Calculated properties

Formula & System & Theory & Remark & Fermi level above the amorphous La$_2$O$_3$ VBM at which charge states +2 and +1 have equal formation energy [eV] & Trap depth below the conduction band of amorphous La$_2$O$_3$, +2/+1 transition [eV] & Fermi level above the amorphous SiO$_2$ VBM at which charge states +2 and +1 have equal formation energy [eV] & Trap depth below the conduction band of amorphous SiO$_2$, +2/+1 transition [eV] & Fermi level above the amorphous La$_2$O$_3$ VBM at which charge states +1 and 0 have equal formation energy [eV] & Trap depth below the conduction band of amorphous La$_2$O$_3$, +1/0 transition [eV] \\
\hline
an O vacancy near the interface of amorphous La2O3 on amorphous SiO2 & 3.3 Å into the amorphous SiO2 from interface 1, at a site bonded to 2 Si & HSE & one site in one model; a metastable level; this method missed its lab check & 1.12 & 3.60 & 3.14 & 4.33 & 0.27 & 4.45 \\